Computed values

NaBa2Ta3O9 in P-3m1, S substituting for O (4-fold site), 1 in 18 by r2SCAN → lattice constant a 5.751 Å, lattice constant c 7.114 Å, mean distance from the doped site to its 2 nearest neighbours 2.394 Å, change in volume per atom 2.959 %
Sc2Co3Al, (10-10) film, about 9 Å thick (on the ordered crystal's own axes), with Fe for the outermost Co by PBEsol → density of states within about 0.2 eV of the Fermi level 0.965 states/eV per atom, spin polarisation near the Fermi level -8.01 %, largest spin moment on one atom 2.365 μB
Y4GeSnSe2 in I-4m2, neutral Ge vacancy, 32-atom cell, from the pure elements by BLYP (remark: doubtful: it includes the strain energy of another functional's geometry) → formation energy 2.60 eV
rock salt CeSb(0 0 1) surface, film thickness 15.7 Å by LDA (VWN) (remark: doubtful: it includes the strain energy of another functional's geometry) → surface energy 0.77 J/m²
rhombohedral Zn5S3Te2 in No. 160, Bi-on-S substitution (site 3 of 3), 1 in every 12 substituted by r2SCAN (remark: doubtful: the moment doesn't fit the electron count, so bands are partly filled on this k-mesh) → net spin moment of the cell 0.556 μB, largest spin moment on one atom 0.108 μB
triclinic intermetallic RhBi2 in No. 2, neutral O interstitial, 24 atoms/cell by r2SCAN → density of states within about 0.4 eV of the Fermi level 0.381 states/eV per atom
tetragonal intermetallic Rh2CoAl3(1 0 1) surface in No. 123, film thickness 11.1 Å by vdW-DF2 (remark: doubtful: it includes the strain energy of another functional's geometry) → surface energy 1.87 J/m²
tetragonal intermetallic ScHf2Al9 in No. 123, Pb-on-Al substitution (site 4 of 4), 1 in every 36 substituted by r2SCAN → density of states within about 0.4 eV of the Fermi level 0.368 states/eV per atom